Simulation summary

| Formula | Symmetry | Theory | Remark | Result |
|---|---|---|---|---|
| NdSbO4 | P21/c | r²SCAN | - | optical dielectric constant 4.14; ionic part of the relative permittivity 10.8; index of refraction (n) 2.03; Δn 0.058; reflectivity below the band gap 0.116; electronic part of the polarisability (αel) 9.76 Å³ per formula unit |
| ReNa₃O₅ | P3₁21, no. 152 | r²SCAN | - | optical dielectric constant 3.00; ionic part of the relative permittivity 7.20; index of refraction (n) 1.73; Δn 0.013; reflectivity below the band gap 0.072; electronic part of the polarisability (αel) 11.3 Å³ per formula unit |
| Co₂Na₇RbO₆ | C2/m, no. 12 | HSE06 | - | optical dielectric constant 2.96; index of refraction (n) 1.72; Δn 0.050; reflectivity below the band gap 0.070; electronic part of the polarisability (αel) 23.4 Å³ per formula unit |
| CH5MnO4P | Pnma | r²SCAN+rVV10 and HSE06 | - | optical dielectric constant 2.47; ionic part of the relative permittivity 2.64; index of refraction (n) 1.57; Δn 0.029; reflectivity below the band gap 0.049; electronic part of the polarisability (αel) 9.28 Å³ per formula unit |
| beta-TaON | - | HSE06 | - | optical dielectric constant 7.18; index of refraction (n) 2.68; Δn 0.251; reflectivity below the band gap 0.208; electronic part of the polarisability (αel) 5.14 Å³ per formula unit |
| InZn₃CuS₅ | P1, no. 1 | HSE06 | - | optical dielectric constant 5.66; index of refraction (n) 2.38; Δn 0.036; reflectivity below the band gap 0.167; electronic part of the polarisability (αel) 29.4 Å³ per formula unit |
| cubic Na₃PSe₄ | - | HSE06 | - | optical dielectric constant 4.61; index of refraction (n) 2.15; Δn 0.000; reflectivity below the band gap 0.133; electronic part of the polarisability (αel) 25.4 Å³ per formula unit |
| CdZnGe2As4 | I-4 | HSE06 | - | optical dielectric constant 12.5; index of refraction (n) 3.54; Δn 0.075; reflectivity below the band gap 0.313; electronic part of the polarisability (αel) 36.2 Å³ per formula unit |
| C₂H₉N₄NaO₃S | P1̄, no. 2 | r²SCAN and r²SCAN+rVV10 | - | optical dielectric constant 2.54; ionic part of the relative permittivity 1.66; index of refraction (n) 1.60; Δn 0.201; reflectivity below the band gap 0.053; electronic part of the polarisability (αel) 15.7 Å³ per formula unit |
| TaYSr₂O₆ | I4/m, no. 87 | r²SCAN | has imaginary modes | optical dielectric constant 4.05; index of refraction (n) 2.01; Δn 0.029; reflectivity below the band gap 0.113; electronic part of the polarisability (αel) 17.0 Å³ per formula unit; ωLO,max 741 cm⁻¹ |
| LuAsO₄ | I4₁/amd, no. 141 | r²SCAN | - | optical dielectric constant 3.43; ionic part of the relative permittivity 6.06; index of refraction (n) 1.85; Δn 0.118; reflectivity below the band gap 0.089; electronic part of the polarisability (αel) 8.06 Å³ per formula unit |
| Mg₂BiYO₆ | R3, no. 146 | r²SCAN | - | optical dielectric constant 4.19; ionic part of the relative permittivity 8.40; index of refraction (n) 2.05; Δn 0.053; reflectivity below the band gap 0.118; electronic part of the polarisability (αel) 15.0 Å³ per formula unit |
| ZnPt3O6 | Cmmm | HSE06 | - | optical dielectric constant 8.06; index of refraction (n) 2.84; Δn 0.421; reflectivity below the band gap 0.230; electronic part of the polarisability (αel) 18.8 Å³ per formula unit |
| La3Mo2O10 | P1 | HSE06 | - | optical dielectric constant 4.40; index of refraction (n) 2.10; Δn 0.109; reflectivity below the band gap 0.126; electronic part of the polarisability (αel) 27.3 Å³ per formula unit |
| MnInO3 | P63cm | HSE06 | - | optical dielectric constant 4.90; index of refraction (n) 2.21; Δn 0.105; reflectivity below the band gap 0.143; electronic part of the polarisability (αel) 7.82 Å³ per formula unit |
| Pt₂Li₅H₉ | I4/mcm, no. 140 | HSE06 | - | optical dielectric constant 4.86; index of refraction (n) 2.20; Δn 0.157; reflectivity below the band gap 0.141; electronic part of the polarisability (αel) 19.6 Å³ per formula unit |
| LaAuO3 | Pbcm | HSE06 | - | optical dielectric constant 4.80; index of refraction (n) 2.19; Δn 0.408; reflectivity below the band gap 0.139; electronic part of the polarisability (αel) 10.1 Å³ per formula unit |
| Sm2Mo2O7 | I41/a | HSE06 | - | optical dielectric constant 5.98; index of refraction (n) 2.45; Δn 0.011; reflectivity below the band gap 0.176; electronic part of the polarisability (αel) 21.1 Å³ per formula unit |
| Rb3NaRu2O8 | P-3m1 | HSE06 | - | optical dielectric constant 2.85; index of refraction (n) 1.69; Δn 0.032; reflectivity below the band gap 0.065; electronic part of the polarisability (αel) 22.8 Å³ per formula unit |
| fergusonite NbDyO₄ | - | HSE06 | - | optical dielectric constant 4.27; index of refraction (n) 2.07; Δn 0.103; reflectivity below the band gap 0.121; electronic part of the polarisability (αel) 9.16 Å³ per formula unit |
| Al₂MnSe₂S₂ | C2, no. 5 | HSE06 | - | optical dielectric constant 4.89; index of refraction (n) 2.21; Δn 0.019; reflectivity below the band gap 0.142; electronic part of the polarisability (αel) 22.1 Å³ per formula unit |
| Dy₂CuS₂O₁₄Te₂ | P1̄, no. 2 | r²SCAN and HSE06 | - | optical dielectric constant 3.31; ionic part of the relative permittivity 5.86; index of refraction (n) 1.82; Δn 0.116; reflectivity below the band gap 0.084; electronic part of the polarisability (αel) 29.0 Å³ per formula unit |
| C₈H₆N₆NiZn | C2/c, no. 15 | HSE06 | - | optical dielectric constant 2.45; index of refraction (n) 1.57; Δn 0.127; reflectivity below the band gap 0.049; electronic part of the polarisability (αel) 22.1 Å³ per formula unit |
| NbFeSr₂O₆ | I4/m, no. 87 | r²SCAN+U and HSE06 | - | optical dielectric constant 4.76; ionic part of the relative permittivity 41.3; index of refraction (n) 2.18; Δn 0.007; reflectivity below the band gap 0.138; electronic part of the polarisability (αel) 16.6 Å³ per formula unit |
| Er₃O₂F₅ | Pnma, no. 62 | HSE06 | - | optical dielectric constant 2.81; index of refraction (n) 1.68; Δn 0.045; reflectivity below the band gap 0.064; electronic part of the polarisability (αel) 11.1 Å³ per formula unit |
| Bi₂Ni₄Ti₃Sb₂ | I4̄2m, no. 121 | HSE06 | - | optical dielectric constant 20.5; index of refraction (n) 4.52; Δn 0.041; reflectivity below the band gap 0.407; electronic part of the polarisability (αel) 43.1 Å³ per formula unit |
| IrBa₄O₆ | R3̄c, no. 167 | HSE06 | - | optical dielectric constant 4.37; index of refraction (n) 2.09; Δn 0.059; reflectivity below the band gap 0.125; electronic part of the polarisability (αel) 24.2 Å³ per formula unit |
| Bi₂TeS₂ | R3̄m, no. 166 | r²SCAN and r²SCAN+rVV10 | - | optical dielectric constant 15.5; ionic part of the relative permittivity 63.7; index of refraction (n) 3.94; Δn 1.178; reflectivity below the band gap 0.354; electronic part of the polarisability (αel) 28.6 Å³ per formula unit |
| VYOSe₂ | C2/m, no. 12 | HSE06 | - | optical dielectric constant 9.12; index of refraction (n) 3.02; Δn 0.399; reflectivity below the band gap 0.253; electronic part of the polarisability (αel) 15.7 Å³ per formula unit |
| Nb₂Mn₄O₉ | P3̄c1, no. 165 | HSE06 | - | optical dielectric constant 4.62; index of refraction (n) 2.15; Δn 0.076; reflectivity below the band gap 0.133; electronic part of the polarisability (αel) 22.9 Å³ per formula unit |
| RhLaSbO₆ | P312, no. 149 | HSE06 | - | optical dielectric constant 4.55; index of refraction (n) 2.13; Δn 0.235; reflectivity below the band gap 0.131; electronic part of the polarisability (αel) 16.1 Å³ per formula unit |
| Sr2AgCuSe2F2 | P-4m2 | r²SCAN | has imaginary modes | optical dielectric constant 5.19; index of refraction (n) 2.28; Δn 0.314; reflectivity below the band gap 0.152; electronic part of the polarisability (αel) 21.4 Å³ per formula unit; ωLO,max 372 cm⁻¹ |